Simulation summary

Crystal  System  Theory  Resistivity–mean free path product for transport along a, constant-λ approximation [×10⁻¹⁶ Ω m²]  Resistivity–mean free path product for transport along c, constant-λ approximation [×10⁻¹⁶ Ω m²]  Resistivity scaling figure of merit ρλ (constant-λ approximation, from orientation-averaged σ) [×10⁻¹⁶ Ω m²]
D019 Cd₃Mg  DFT-r2SCAN optimised crystal structure  LAK  14.3  13.5  14.0